formula & symmetry & system & method & remark & result \\
\hline
substrate-free 1L h-BN with one adsorbed Fe atom & - & - & rev-vdW-DF2 & such values missed their lab check & transition level above valence band (+1/0) 0.78 eV; transition level relative to the vacuum level (+1/0) -5.19 eV; transition level above valence band (0/-1) 3.90 eV; transition level relative to the vacuum level (0/-1) -2.08 eV \\
bare (001) surface of monoclinic HfO2 & - & C atom (bonded to 2 C and O) of intact adsorbed hexafluoroacetylacetone (enol), θ = 0.95 nm⁻² & r²SCAN on r²SCAN+rVV10 geometries & the surface is metastable, as it has a lower form; at best metastable, as a reacted form is lower; a bond of the surface opens & Bader charge of C (ground state) 0.72 e; Bader charge of C (with the core hole, counting its charge) -0.52 e; adsorbate's gain of Bader electrons with the core hole (which overstates the charge transfer) 0.24 \\
HfO2 on Si(001) & - & Si atom (bonded to 1 B at 2.08 Å and 3 Si at 2.32 to 2.37 Å; bonded to the added B; 1.9 Å into the Si from the interface) at a Si dangling bond (backed by two Si and one O) with B in place of the Si (charge 0; 0.9 Å into the Si from the interface) in a stack & HSE06 ΔSCF & atoms' shifts narrowly missed their lab check; one small model of the interface; the frozen core made Si's shifts 12% too large in test molecules & core-level Si 2p binding-energy shift (relative to the mean line inside the Si without the defect) -0.17 eV \\
the aqueous cleavage of the Si-N bond of SiF3-N(CH3)SiH3 (a cluster model of SiCN) by OH⁻ & - & 3 further explicit waters, etchant at 1 mol/L, associative path & r²SCAN-D4/SMD//B3LYP-D4 & this method missed its lab check; in ωB97M-V/SMD it lies below a neighboring minimum, so is no barrier from that side & Gibbs energy of the third transition state relative to the separated reactants (H transfer, 25 °C) -36.2 kJ/mol; Gibbs energy of the fourth transition state relative to the separated reactants (Si-N breaks, 25 °C) -48.1 kJ/mol \\
rutile GeO2 & P42/mnm & interstitial Mo, in the lowest form on its migration path & HSE06 hybrid DFT & a rival form or path lies close; not checked against measurements & relaxation volume (charge +2, Fermi level at the valence band top) 30.6 Å³; relaxation volume (charge +2, Fermi level at the conduction band bottom) 47.5 Å³ \\
diamond (C) & - & interstitial As (As_i), q = +1, 2 unpaired spins & r²SCAN + T-matrix & not checked against measurements; leaves out scattering by the defect's spin or reorientation & lowest resonant phonon-scattering frequency (sharp or broad, from the scattering phase shifts) 6.0 THz \\
hydroxylated β-Ga2O3(010) surface (5.8 terminal OH nm⁻², 5.8 bridging OH nm⁻²) & - & reaction O-GaEt2* + O3 → O-GaEt(CH2CH2-OOOH)* (oxidant's insertion; following O-H* + GaEt3 → O-GaEt2* + C2H6; the grafted Ga is bonded to one O and one OH of the surface), 1.37 nm² simulation cell & r²SCAN+rVV10 & not checked against measurements; a higher saddle may lie on the way; a lower path may exist; one determinant describes ozone poorly & transition-state energy (relative to the separated reactants) -0.15 eV; reverse barrier 2.06 eV \\
α-AlF3(01-12) at its sixfold-coordinated site & - & reaction Al* + F* + SiH4(g) → AlH* + SiH3F(g) at a top Al atom (originally bonded to 6 F), in-plane supercell area: 1.92 nm2 & ωB97M-V//r²SCAN+rVV10 & not checked against measurements & reaction energy of the ligand's uptake 0.75 eV \\
diamond cubic Si & #227 & interstitial Co next to C on a lattice site (Co_i–C_Si), lowest-energy configuration for each charge state & r2SCAN meta-GGA & the pair may not be bound; one charge would lose its carrier to a band & transition level above valence band (+1/0) -0.02 eV; pressure coefficient of the transition level's height above the valence band (+1/0) -23 meV/GPa; pressure coefficient of the transition level's depth below the conduction band (+1/0) 5 meV/GPa \\
α-cristobalite SiO2(101) with 4.9 single silanols per nm² & - & reaction O-H* + Al(acac)3 → O-Al(acac)2* + Hacac (first ligand exchange), 1.63 nm² cell & HSE06-D3(BJ)//r²SCAN+rVV10 & - & calculated gap of the thin slab with its surface states (before the step) 7.75 eV; highest occupied level of the slab (before the step, relative to vacuum) -9.20 eV; lowest unoccupied level of the slab (before the step, relative to vacuum) -1.44 eV; calculated gap of the thin slab with its surface states (after the step, with any gaseous product gone) 4.29 eV; highest occupied level of the slab (after the step, with any gaseous product gone, relative to vacuum) -6.41 eV; lowest unoccupied level of the slab (after the step, with any gaseous product gone, relative to vacuum) -2.12 eV \\
Si-doped polar orthorhombic Hf0.75Zr0.25O2 (Pca2₁) with Si on 6.25% of cation sites & - & zero stress, single Hf23Zr7Si2O64 SQS cell, homogeneous polarization switching with polar and spacer layers interchanged & r²SCAN+rVV10 & not checked against measurements & switching barrier 39.8 meV per formula unit; energy of the reversed state relative to the start, with the dopants left in place -3.9 meV per formula unit; spontaneous polarization (half the charge switched along c) 40.9 μC/cm² \\
amorphous multicomponent oxide with In, Ga and Zn cations in a mole ratio of 1:4:1 & - & O atom (bonded to 2 In, 1 Ga and 1 Zn at 1.94 to 2.17 Å), no defects, quench #4 & r²SCAN with semicore states & such values missed their lab check; a learned potential made the glass & quadrupole coupling C_Q of ¹⁷O -2.97 MHz \\